Simulation summary

rhombohedral Na4La3BiS8 [R-3m, #166] was studied in r2SCAN+rVV10, where its principal EFG component V_zz at the La site equals 4.68 ×10²¹ V/m², its La-site field-gradient asymmetry parameter equals 0.11, its magnitude of C_Q(La) equals 23.3 MHz, its highest La NQR frequency equals 4.99 MHz, its principal EFG component V_zz at the Bi site equals -2.69 ×10²¹ V/m² and its Bi-site field-gradient asymmetry parameter equals 0.00.